Simulation summary

Task: estimate the result of a mean-field microkinetic model on RPBE//rev-vdW-DF2 (worse than guessing on published processes) for thermal ALD of Mo5Si3 on Si-terminated Mo5Si3(110) from MoI4, then Si2H6 (doses: 10 Pa for 2 s then 100 Pa for 10 s, with 5 s purges) (remark: this model missed its lab check; growth from the precursor alone may be false; some by-products' volatility is assumed; unlimited, CVD-like growth from an endless supply of gas, off the film's composition).
Answer: net number of Mo atoms deposited per unit area per cycle at 400 °C 5.6 atoms/nm² and net number of Si atoms deposited per unit area per cycle at 400 °C 11 atoms/nm²